Simulation summary

[r2SCANh] Zn8Mg16PoSe15S8 (P1): mean atomic volume = 24 Å^3/atom
[r2SCAN] SrPd3Ga2 (P6/mmm): mean atomic volume = 18 Å^3/atom
[r2SCAN] Y4Pt3Ga (Pm), (21-1) surface: surface energy per unit area = 1.2 J m⁻²
[HSE06] SnGa2MgN4 (I-4): calculated band gap = 2.4 eV
[r2SCAN+rVV10] BiCe2Te (P4/mmm) (remark: the magnetic order is undecided): highest magnetic moment on any atom = 1.12 Bohr magnetons, μ_0M_s = 0.00 T, spin polarization ratio at the Fermi energy (absolute value) = 0.00 %
[r2SCAN] Mn3Mg8O11 (R-3m): bulk modulus = 165 GPa
[r2SCAN] Lu3Co2Si3 (Cmcm), (011) surface: surface energy per unit area = 1.8 J m⁻²
[HSEsol] MoBe8Sn4Si3As16 (I-4): density = 4.94 g cm⁻³, energy above the lowest-energy combination of other phases = 96 meV/atom